DFT results

At the GAM level, Zr6Mo [R-3] (remark: doubtful: it includes the strain energy of another functional's geometry) shows an E_f of 0.09 eV per atom. At the MACE-MPA-0 (machine-learned potential) level, GeO [Pmma] (remark: doubtful: it includes the strain energy of another functional's geometry) shows an E_f of -1.07 eV per atom. As measured, GeO (phase not stated) has a formation enthalpy of -1.357 eV/atom (298 K). According to r2SCAN+D4, SrBi2S4 [R-3m] (remark: doubtful: it includes the strain energy of another functional's geometry) has an E_f of -1.02 eV per atom. At the DFT (r2SCAN) level, ordered TiTa0.5Nb0.5NiAl5 [I4/mmm] shows an E_f of -0.31 eV per atom.